First-principles data

Within LDA, a (010)-oriented surface of As1 Ni1 Sc2 (Amm2) (d_slab = 3.7 Å) is found to have a work function of 3.5 eV.
Within LDA, a 2D form of Br4 K1 O1 Os1 (C2/m) (1L) is found to have a work function of 6.5 eV.
A (101)-oriented surface of Sb1 Sc2 (P4/nmm) (d_slab = 3.7 Å) was studied in LDA, where its work function equals 2.6 eV.
A thin film exposing the (100) face of Ir3 Ni1 (thickness t ≈ 8 Å) was studied in HSE06, where its work function equals 5.5 eV.